First-principles data

| compound | case | functional | ground-state q_Bader(Ge) [e] | Bader charge difference Δq of Ge (defective minus pristine crystal) [e] |
|---|---|---|---|---|
| germanium-I | Cd at a substitutional site, at the measured lattice, charge -2, atom: Ge with 3 Ge at 2.42 to 2.43 Å and 1 Cd at 2.51 Å, 2.5 Å from the defect | DFT-r2SCAN | -0.07 | -0.07 |